Crystal; Space group; Case; Method; Remark; Surface energy [J m-2]
(10-14) Al2 Mo3 Nb3 surface; R32; -; r2SCAN; -; 2.56
(1 2 1) Ag15 Ga16 Li1 S8 Se24 surface; P1; -; r2SCAN; may be polar; 0.53
NiO; Fm-3m; (100) surface; r2SCAN+U+rVV10; -; 1.41
(1 0 1) F56 I7 P1 Xe8 surface; I4; -; r2SCAN+rVV10; -; 0.17
(1 0 1) Ge1 Li2 O4 Pb1 surface; I-42m; -; r2SCAN+rVV10; perhaps lowered by a distortion; 1.34
(0 1 0) monoclinic yttrium niobate surface; -; -; r2SCAN; -; 0.80
(3 1 1) Cu1 Rh2 Te4 surface; Fd-3m; -; r2SCAN; -; 0.68
CaRuO3; Pnma; (121) surface; r2SCAN; -; 1.43